Simulation summary

When CH4 adsorbed on Ru(0001)-(2×2)-O with 0.25 ML O in hcp hollows (molecular adsorbate, areal density 0.99 nm⁻²) is calculated with r²SCAN+rVV10, the deformation energy of the surface is 0.02 eV, the deformation energy of the adsorbate is 0.04 eV, the interaction energy of the deformed adsorbate and surface is -0.43 eV, the nonlocal dispersion term of the adsorption energy is -0.19 eV, the zero-point energy change on adsorption is 0.02 eV and the highest harmonic wavenumber of the adsorbate is 3158 cm-1.